ordered Si$_{0.5}$Ge$_{0.3}$Sn$_{0.2}$ (Cm, monoclinic), -1.5% uniaxial strain along [001]
functional: SevenNet-0 (machine-learned potential)
volume: 24 Å³/atom

Hg$_2$MgS$_3$ (Cc, monoclinic)
functional: HSE
computed smallest direct gap: 1.639 eV
hole mass (harmonic mean over directions): 0.380 m_e

AlIrRhTi (I$\bar{4}$m2, tetragonal), on the lattice of TiIrRhGa
functional: HSE
density of states within about 0.2 eV of the Fermi level: 0.193 states/eV per atom
mean Fermi velocity: 8.561 10⁵ m/s

C$_2$Fe$_2$Y (I4/mmm, tetragonal)
functional: PET-OMat-S (machine-learned potential)
lowest optical phonon at the zone centre (negative if imaginary): 111.6 cm⁻¹

Pd2BiTe (P-6m2)
functional: r2SCAN+D3(BJ)-ATM+SOC
volume: 22 Å³/atom

ordered AlSe$_{0.2}$S$_{0.8}$ (Immm, orthorhombic)
functional: r2SCAN+SOC
density of states within about 0.2 eV of the Fermi level: 0.396 states/eV per atom

CH6F6N3As (R-3m)
functional: rVV10
mean electron effective mass: 1.16 m_e

CaO$_7$V$_2$Zn (C2, monoclinic)
functional: GGA-PBEsol
bulk modulus: 89 GPa